* monolayer BiOCl stacked on monolayer HfS3: r2SCAN+rVV10 with HSE06 band edges conduction band offset Ec(BiOCl) − Ec(HfS3) -0.0559 eV